Computed values

Crystal & Space group & Case & Theory & Remark & Result \\
\hline
loss of a C atom from CCHCHCCCHCHC* to the Ir(100) surface, leaving CHCHCCCHCHC* + C* & - & - & r²SCAN+rVV10//rev-vdW-DF2 & not checked against measurements & ΔE_rxn (species adsorbed separately) -0.53 eV \\
(0001)-oriented α-Al2O3 with its surface hydroxylated to 15.3 bridging OH per nm² & - & N atom (in a molecule with no bond to the surface; bonded to 2 C and Hf; accepting an H bond from O; one of 4 alike) of intact adsorbed Hf(NEtMe)4, coverage 0.73 × 10¹⁴ cm⁻² & r²SCAN ΔSCF on r²SCAN+rVV10 geometries & its lab check passed, but had no case like this & N 1s core-level binding energy (CLBE, from the surface's pre-adsorption vacuum level, aligned to one measured peak) 402.23 eV \\
alpha-quartz SiO2 & - & Sn-B pair (Sn_Si–B_Si), lowest-energy configuration for each charge state & r2SCAN meta-GGA & the supercell may bias an open shell's anisotropy; not checked against measurements & algebraically smallest eigenvalue of Pij, the elastic dipole tensor, in the 0 charge state (positive if the crystal expands) -4.1 eV; intermediate eigenvalue of the elastic dipole tensor in charge state 0 (positive for lattice expansion) 1.5 eV; largest eigenvalue of the defect force-dipole tensor at charge 0 (positive when the defect expands the lattice) 3.1 eV \\
monoclinic ZrO2 & P21/c & Ag substituting for Zr, overall spin moment 1 μB when the defect charge is +2, 0 μB when it is +1, metastable arrangement when it is +1 & HISS & the same atoms are lower as another defect; such values missed their lab check & 0 K emission peak width (FWHM) for capture of a CBM electron by the +2 charge state 0.58 eV \\
amorphous ternary oxide containing gallium and zinc in a mole ratio of 1 to 1 & - & O atom (bonded to 3 Ga at 1.85 to 1.89 Å), non-defective cell, melt-quench realization 6 & r²SCAN with semicore states & such values missed their lab check; a learned potential made the glass & electric quadrupole coupling constant C_Q of the O-17 nucleus 6.37 MHz \\
aqueous cleavage of the Si-N bond of the silicon-rich nitride cluster model Si(SiH3)2(NH2)-NHSiH3 by HF & - & with 3 extra explicit water molecules and 1 M etchant, via an associative route & LC-ωPBE-D3(BJ)/SMD//B3LYP-D4 & this method missed its lab check & Gibbs energy change ΔG for forming the prereaction complex from the separated reactants at 25 °C 2.9 kJ mol⁻¹; Gibbs free energy of the first transition state (Si-F bond formation) relative to the separated reactants at 25 °C 18.8 kJ mol⁻¹; free-energy difference at 25 °C (first intermediate, an adduct, minus separated reactants) -29.5 kJ mol⁻¹; ΔG(separated reactants → TS2) at 25 °C with 2 H transfers in TS2 35.3 kJ mol⁻¹; ΔG(separated reactants → adduct Int2) at 25 °C -1.3 kJ mol⁻¹; relative Gibbs energy of the post-reaction complex (25 °C, separated reactants as zero) -52.6 kJ mol⁻¹ \\
(0001)-oriented wurtzite-type Ga0.67Sc0.33N between B-terminated TiB2(0001) electrodes at zero bias & - & 8 cation layers, chemically ordered alloy with zigzag chains of the minority cation, AlB2-structured TiB2 strained to fit the film, single ferroelectric domain & r²SCAN+rVV10 & not checked against measurements; the electrode is strained by up to 5.3%; an electrode reconstructed; an interface reacted & out-of-plane E-field in the film (negative if depolarizing) 5.1 MV/cm \\
Mo substituting for Al at the Σ9 (221)[1-10] symmetric tilt grain boundary in CsCl-type NiAl & - & 4.06 solute atoms per nm² & PBEsol + Landauer transport & the same calculation in r2SCAN missed its lab check on pure metals' clean boundaries; a lower structure may exist; may not be converged & RA_doped − RA_clean 0.57 fΩ m²; RA 1.63 fΩ m²; mean probability of electron backscattering at the interface 63.5 %; specific Landauer conductance (per unit area) 0.3890 ×10¹⁵ S/m² \\
fluorine-modified reconstructed m-HfO2(001), with O replaced by 2 F (11.4 per 100 Å²) & - & recoil ejection of HfF from the surface, 22.13 eV recoil along the outward surface normal applied to HfF as a unit, bridging ligands included, 3 Hf-O, 3 Hf-F and 1 F-Hf surface bonds, Hf 1.41 Å beneath the topmost atom, 1.06 nm² supercell, T = 0 K, single MD trajectory & r²SCAN molecular dynamics & may be off, as the trajectory didn't conserve energy well & rise in potential energy 12.87 fs into the simulation 2.57 eV; rise in potential energy 23.47 fs into the simulation 4.65 eV; rise in potential energy 37.64 fs into the simulation 6.64 eV; rise in potential energy 53.61 fs into the simulation 8.94 eV; rise in potential energy 71.78 fs into the simulation 9.27 eV; rise in potential energy 92.08 fs into the simulation 10.54 eV \\
zinc-blende SiC & - & Co substituting for Si, 3C polytype, charge -2, spin 3/2, about Td symmetry, nucleus: Co with 4 C at 2.02 Å, part of the defect and with the most spin & PBEsol on HSE06 geometries & not checked against measurements & ⁵⁹Co nuclear quadrupole coupling constant 0.00 MHz \\
HI adsorbed on Rh(111) precovered with 7.0 Cl per nm² & - & 1.01 nm² cell & RPBE//rev-vdW-DF2 & the same calculation in rev-vdW-DF2 missed its lab check on clean surfaces; an adsorbed state may be short-lived & energy of adsorption (negative = exothermic) 0.51 eV; weakening of adsorption relative to the clean surface (positive if weaker) 0.66 eV \\
freestanding HfO2 membrane with (100) faces and 6 cation layers, derived from the polar oIII polymorph (Pca2_1) & - & polar axis ∥ c, uncapped, 1×2 cell, Hf-site Dy doping in the first subsurface cation plane, 2 Dy and 1 O vacancy per 51 Å² & LDA on r²SCAN+rVV10 geometries & the same calculation in r2SCAN+rVV10 missed its lab check; the doped film is only metastable with the dopants in the middle; includes a rearrangement of a face with the dopants in the middle & ΔE_seg(Dy) relative to the middle of the film, < 0 if favorable -0.337 eV per Dy \\
a parallel bilayer of MgBr2 on ZrSe2 in AbC CaB stacking & - & sites lettered from the bottom, anions in capitals, strained to a common lattice & DFT-LDA & not checked against measurements & relative energy with respect to AbC AbC stacking 57.24 meV per unit cell; vdW gap d_vdW (atomic plane to atomic plane) 3.652 Å; ΔV (top vacuum − bottom vacuum) 156.4 mV \\
amorphous In-Zn oxide (In:Zn = 1:2) & - & Zn atom (bonded to 4 O; 3.12 Å from the defect) at an O vacancy (charge 0; the missing O was bonded to 4 Zn; nearest metals Zn at 1.4 Å, Zn at 1.6 Å, Zn at 1.7 Å, Zn at 2.3 Å and Zn at 3.1 Å) & LAK on r²SCAN geometries & such values missed their lab check; a learned potential made the glass; the sign means little, as η is near 1 & electric quadrupole interaction constant C_Q(⁶⁷Zn) -13.6 MHz \\
cubic Y2O3 & - & Mn substituting for Y, 6-coordinate Y site, mean Y–O bond length 2.28 Å, spin-only moments 4 μB (charge +2) and 3 μB (charge +1) & HISS & the same atoms are lower as another defect; such values missed their lab check & E(q = +2, Req of q = +1) − E(q = +2, Req of q = +2) 1.23 eV; dimensionless Huang–Rhys coupling constant S for the defect relaxing in charge state +2 from its charge +1 geometry 33; effective phonon energy ħΩ in charge state +2, along the +2/+1 configuration coordinate 32 meV; E(q = +1, Req of q = +2) − E(q = +1, Req of q = +1) 1.39 eV; dimensionless Huang–Rhys coupling constant S for the defect relaxing in charge state +1 from its charge +2 geometry 36; effective phonon energy ħΩ in charge state +1, along the +2/+1 configuration coordinate 35 meV \\
adsorbed SiHCl3 on tetragonal MoSi2(112) (Si termination, 6.5 Br/nm² preadsorbed) & - & cell cross-section 1.24 nm^2 & RPBE//rev-vdW-DF2 & the same calculation in rev-vdW-DF2 missed its lab check on clean surfaces; the surface itself rearranges; the layer rearranges into a lower form than its reference & energy of adsorption (negative = exothermic) 0.18 eV; weakening of adsorption relative to the clean surface (positive if weaker) -0.05 eV \\